{"compound": "substrate-free ZrO2 film 6 cation layers thick, cut parallel to the (100) plane of the monoclinic P21/c crystal", "system": "2 HF(ads) per side per cell, cell area 28 Å²", "method": "r2SCAN on r2SCAN+rVV10 geometries", "remark": "not checked against measurements", "surface energy (mean of both faces, relative to the crystal and free HF at 0 K) [J/m²]": -0.82, "energy relative to the bulk monoclinic (P21/c) phase and free HF at 0 K [meV per cation]": -237.6, "energy change from the bare film (per HF taken up, negative if favorable) [eV]": -2.209}
{"compound": "amorphous InGaZnO4 (a-InGaZnO4)", "system": "Zn atom (bonded to 4 O; 3.47 Å from the defect) at an O vacancy (charge 0; the missing O was bonded to 2 Ga and 2 Zn; nearest metals Ga at 1.4 Å, Zn at 1.6 Å, Zn at 2.3 Å, Ga at 2.4 Å and Zn at 3.5 Å)", "method": "LAK on r2SCAN geometries", "remark": "such values missed their lab check; a learned potential made the glass", "quadrupole coupling C_Q of ⁶⁷Zn [MHz]": -18.0}